| Formula | Case | Theory | Remark | Longitudinal bulk acoustic wave velocity along the c axis, open circuit [km/s] |
|---|---|---|---|---|
| wurtzite GaN with Mg on 25% of the cation sites and Ta on 12.5% of the cation sites | stress-free, one quasi-random Ga30Mg12Ta6N48 cell | r2SCAN | not checked against measurements | 6.79 |
| wurtzite Al0.67Sc0.33N with La on 16.7% of the cation sites | (0001) film at +1% biaxial strain, one quasi-random Al24Sc16La8N48 cell | PBEsol | not checked against measurements | 7.04 |
| AlN (wurtzite), B content 4.17% of cation sites | (0001) film at -1% biaxial strain, one quasi-random Al46B2N48 cell | r2SCAN+rVV10 | not checked against measurements | 11.49 |
| ZnO (wurtzite), Be content 25% of cation sites | (0001) film at +2% biaxial strain, one quasi-random Zn36Be12O48 cell | LDA | not checked against measurements | 6.86 |
| wurtzite Al0.75Sc0.25N co-doped with Mg (2.08% of cation sites) and Si (2.08% of cation sites) | stress-free, one quasi-random Al34Sc12SiMgN48 cell | HSE06 | - | 9.39 |
| wurtzite AlN co-doped with Be (16.7% of cation sites) and Sn (16.7% of cation sites) | stress-free, one quasi-random Al32Be8Sn8N48 cell | PBEsol | - | 9.13 |
| wurtzite AlN co-doped with Zn (8.33% of cation sites) and Ge (8.33% of cation sites) | stress-free, one quasi-random Al40Zn4Ge4N48 cell | HSE06 | - | 10.24 |
| wurtzite GaN co-doped with Ca (16.7% of cation sites) and Hf (16.7% of cation sites) | stress-free, one quasi-random Ga32Ca8Hf8N48 cell | r2SCAN | not checked against measurements | 6.14 |
| wurtzite Al0.75Sc0.25N with Ga on 8.33% of the cation sites | (0001) film at -2% biaxial strain, one quasi-random Al32Sc12Ga4N48 cell | r2SCAN+rVV10 | not checked against measurements | 9.50 |
| wurtzite GaN co-doped with Ca (12.5% of cation sites) and Ti (12.5% of cation sites) | stress-free, one quasi-random Ga36Ca6Ti6N48 cell | r2SCAN+rVV10 | not checked against measurements | 7.33 |
| wurtzite Al0.67Sc0.33N with Ti on 2.08% of the cation sites and C on 2.08% of the anion sites | stress-free, one quasi-random Al31Sc16TiCN47 cell | HSE06 | - | 8.73 |
| wurtzite Zn0.67Mg0.33O with Zr on 4.17% of the cation sites and compensating vacancies on 4.17% of the cation sites | stress-free, one quasi-random Zn28Mg16Zr2O48 cell | LDA | not checked against measurements | 5.74 |